formula, symmetry, case, theory, "near-Fermi-level density of states (DOS, window half-width ≈ 0.4 eV) [states/eV per atom]", spin polarization near the Fermi level [%], total spin moment per cell [Bohr magnetons], largest local magnetic moment (spin contribution) [Bohr magnetons]
Mn4CrSe8, R-3m, "neutral selenium vacancy (4-fold site), simulation box of 26 atoms", r²SCAN, 0.349, 59.43, 37.9, 4.239